Calculated properties

PBEsol ΔSCF on r²SCAN+rVV10 geometries predicts that a Ge atom (in F3Ge; bonded to 3 F, and to O of the surface) of reacted GeF4 (split into F3GeHO (with OH from the slab, with no bond to the surface) and F (on Si)) on α-cristobalite SiO2 (101) with silanol number α_OH = 4.9 nm⁻² (single silanols) (surface coverage 0.61 nm⁻²) (remark: not checked against measurements; a 3p hole stands in for the 3d one; other products may be lower) has a core-level Ge 3d5/2 binding-energy shift (relative to Ge bonded to 4 F in gaseous GeF4) of -1.84 eV.